| Crystal | Case | Functional | Result |
|---|---|---|---|
| [Hf(C$_{2}$H$_{3}$O$_{2}$)(OH)$_{3}$(H$_{2}$O)$_{3}$] in aqueous solution | capped octahedral, singlet, ligand bound by 1 carboxyl O; ligand, in any protonation state: acetate | B3LYP-D4/C-PCM with 12 explicit outer waters | average Hf–O bond distance for coordinated carboxy groups 2.277 Å; mean Hf–OH bond distance 2.075 Å; average Hf–OH₂ bond length 2.272 Å; number of solute–H···OH₂ hydrogen bonds to the outer waters 6; no. of H-bonds accepted from outer H₂O 7 |
| [Hf(C$_{2}$H$_{3}$O$_{2}$)$_{2}$(OH)$_{2}$(H$_{2}$O)$_{2}$] in aqueous solution | pentagonal bipyramidal, singlet, ligand bound by 3 carboxyl O; ligand, in any protonation state: acetate | B3LYP-D4/C-PCM with 12 explicit outer waters | average Hf–O bond distance for coordinated carboxy groups 2.258 Å; mean Hf–OH bond distance 2.039 Å; average Hf–OH₂ bond length 2.224 Å; number of solute–H···OH₂ hydrogen bonds to the outer waters 5; no. of H-bonds accepted from outer H₂O 6 |
| [Hf(C$_{3}$H$_{2}$O$_{4}$)(H$_{2}$O)$_{6}$]2+ cation in aqueous media | square antiprismatic, singlet, ligand bound by 2 carboxyl O; ligand, in any protonation state: malonate | B3LYP-D4/C-PCM with 12 explicit outer waters | average Hf–O bond distance for coordinated carboxy groups 2.136 Å; average Hf–OH₂ bond length 2.248 Å; number of solute–H···OH₂ hydrogen bonds to the outer waters 11; no. of H-bonds accepted from outer H₂O 3 |